Calculated properties

mercury polonide (HgPo) in Fm-3m
functional: r2SCAN+rVV10
states at Fermi level with spin-orbit coupling: 0.64 per eV per atom

Br8CdCo2Tl in P-1
functional: r2SCAN+U+rVV10
states at Fermi level with spin-orbit coupling: 0.27 per eV per atom